Q: What does HSE06 give for hexagonal CdPbSSe [P-6m2]?
A: The calculated smallest direct gap is 1.158 eV.